Ag4CuCl7 (space group No. 8) was studied in r2SCAN+U+rVV10, where its mean Bader charge on silver atoms equals 0.71 e, its mean Bader charge on copper atoms equals 0.99 e and its mean Bader charge on chlorine atoms equals -0.55 e.
Pb2MgWO6 (space group Pnma) was studied in r²SCAN, where its mean Bader charge on lead atoms equals 1.43 e, its mean Bader charge on magnesium atoms equals 1.77 e, its mean Bader charge on tungsten atoms equals 3.10 e and its mean Bader charge on oxygen atoms equals -1.29 e.